DFT results

Calculations on Hf$_{3}$B$_{2}$O in P3m1 with DFT-r2SCAN yield a rigidity modulus of 117 GPa and a tensile modulus of 294 GPa.